- a shorted capacitor of polar (Pca21) Hf0.5Zr0.5O2 (001) between RuAl(110) electrodes, 8 cation planes thick, ordered alloy, CsCl-type RuAl strained to fit the film, abrupt single-domain model, polarization counted from cubic fluorite, with 1/2 O removed and 1/2 F added for each outermost cation at its top interface, polarized toward the top interface, planes counted from the interface that the polarization points away from: r2SCAN+rVV10 (remark: not checked against measurements) LDOS at E_F (cation plane 7) 0.0046 per eV per cation, LDOS at E_F (cation plane 8) 0.11 per eV per cation
- a shorted capacitor of tetragonal (P4mm) PbZr0.5Ti0.5O3 (001) between Ir-ended IrAl(001) electrodes, 16 cation planes thick, ending in (Zr,Ti)O2 below and PbO above, ordered alloy, CsCl-type IrAl strained to fit the film, abrupt single-domain model, polarized toward the top interface, planes counted from the interface that the polarization points away from: r2SCAN+rVV10 (remark: not checked against measurements; the electrode is strained by up to 5.7%) LDOS at E_F (cation plane 7) 3.5e-07 per eV per cation, LDOS at E_F (cation plane 8) 2.1e-08 per eV per cation, LDOS at E_F (cation plane 9) 3.5e-07 per eV per cation, LDOS at E_F (cation plane 10) 3.1e-07 per eV per cation, LDOS at E_F (cation plane 11) 7.7e-06 per eV per cation, LDOS at E_F (cation plane 12) 2.1e-05 per eV per cation